Computed values

α-quartz silicon dioxide (space group P3221), Sn substituting for Si complexed with Hf substituting for Si (Sn_Si–Hf_Si), charge +1, spin 1/2, about C1 symmetry, nucleus: Si with 4 O at 1.60 to 1.62 Å, 4.67 Å from the atom with the most spin
functional: r²SCAN on HSE06 geometries
net spin on the atom (in its Voronoi cell): 0.000 electrons

Si on Hf's site near the interface of HfO2 on Si(001), 3.6 Å into the amorphous HfO2 film, measured from interface 1 (top (001) surface of Si in contact with HfO2), site with 8-fold coordination to O
functional: HSE
remark: one site in one model
net spin moment (charge state 0): 0.00 μB
length of the Si atom's shortest bond, to O (charge state 0): 1.582 Å
intrinsic atomic orbital (IAO) charge of the Si atom (charge state 0): 1.69 e

BN (space group F-43m), Mn on B's site, net spin 3 μB at charge +1 and 4 μB at charge 0, in a metastable form at charge +1
functional: DD-r²SCAN
remark: such values missed their lab check
vertical emission energy if radiative (electron capture at charge +1): 4.18 eV
vertical photoionization energy (electron release from charge 0): 5.39 eV
vertical emission energy if radiative (hole capture at charge 0): 1.29 eV
vertical photoionization energy (hole release from charge +1): 2.49 eV

amorphous Ga2O3 (a-Ga2O3), O atom (neighbours Ga at 1.81 Å (which has 4 O), Ga at 1.86 Å (5 O), Ga at 2.15 Å (5 O)), non-defective cell, melt-quench realization 6
functional: r²SCAN ΔSCF
remark: not checked against measurements; a learned potential made the glass
core-level O 1s binding-energy shift (relative to its element's mean in the defect-free film): -0.63 eV

individual W adatom on Pt(111) at +3% (tensile) in-plane biaxial strain
functional: GGA-PBEsol
distance to the nearest Pt atom (at the easiest hop's saddle): 2.30 Å
height above the clean surface's outermost atom (at the easiest hop's saddle): 1.44 Å
Bader charge (at the easiest hop's saddle): 1.05 e
magnitude of its Hirshfeld spin moment (at the easiest hop's saddle): 0.00 μB

HCHO* dissociation to HCO* + H* on the RuAl(110) surface exposing both Al and Ru
functional: harmonic transition-state theory on RPBE//rev-vdW-DF2
log10 of the backward rate constant in s⁻¹ (300 °C, per site at unit coverages): 7.5
log10 of the reaction probability per collision from the gas (300 °C): 0.0

Nb impurity at the Sigma 11 (113) symmetric tilt boundary about [1-10] in fcc Cu, 1 solute atom per 0.85 nm²
functional: GGA-PBEsol
remark: the same calculation in r2SCAN missed its lab check
segregation energy from a substitutional site in bulk Cu (negative if bound) (most stable site): -0.31 eV

O vacancy with added NH near the interface of amorphous Al2O3 on single-layer MoS2, 1.5 angstroms inside the Al2O3 (amorphous) from interface 1
functional: HSE06+D3(BJ)
remark: one site in one model
net spin moment (charge state 0): 0.00 μB

hydroxylated m-HfO2(-111) with 2.3 terminal OH, 2.3 bridging OH and 2.3 H2O per nm², reaction O-H* + TiCl4 → O-TiCl3* + HCl (first ligand exchange), 1.31 nm² supercell
functional: transition-state theory on r²SCAN+rVV10
remark: this method missed its lab check on barriers; a lower path may exist; other bonds change too
log10 of the rate constant of crossing the barrier in s⁻¹ (from the adsorbed state, 100 °C): 0.5
log10 of the rate constant of crossing the barrier in s⁻¹ (from the adsorbed state, 200 °C): 3.0
log10 of the rate constant of crossing the barrier in s⁻¹ (from the adsorbed state, 300 °C): 4.7
log10 of the rate constant of crossing the barrier in s⁻¹ (from the adsorbed state, 400 °C): 5.8

zincblende indium(III) phosphide, H interstitial complexed with Cd substituting for In (H_i–Cd_In), charge 0, C3v symmetry, local vibrational mode: the 3rd highest of 3 found about its light atoms, mostly of atoms other than the defect's H, in a phonon gap
functional: PBEsol at r²SCAN's lattice
remark: its lab check passed, but had no case like this
harmonic wavenumber (64-site cell, one k-point): 217 cm-1

HfSiO4 (hafnium orthosilicate) (space group I41/amd), F substituting for O complexed with Al substituting for Si (F_O–Al_Si), charge +1, spin 1/2, about C1 symmetry, nucleus: F with 1 Al at 1.73 Å and 2 Hf at 2.19 to 2.48 Å, part of the defect, 2.78 Å from the atom with the most spin
functional: HSE
remark: in a test radical the isotropic part was over 25% off the all-electron value
isotropic ¹⁹F hyperfine coupling a: -1.75 MHz
axial ¹⁹F hyperfine coupling b (A∥ = a + 2b): 8.20 MHz

a Ga vacancy near the interface of SiO2 on the polar faces of GaN, 5.9 Å into the GaN from interface 1, the Ga face, (0001), of GaN against SiO2, at a site bonded to 4 N
functional: HSE
remark: one site in one model; not converged with the cell's size; an unsure charge correction; this method missed its lab check
transition level above valence band of GaN (-1/-2): 1.66 eV
transition level below conduction band of GaN (-1/-2): 1.55 eV
transition level above valence band of amorphous SiO2 (-1/-2): 2.68 eV
transition level below conduction band of amorphous SiO2 (-1/-2): 4.79 eV
transition level above valence band of GaN (-2/-3): 2.09 eV
transition level below conduction band of GaN (-2/-3): 1.12 eV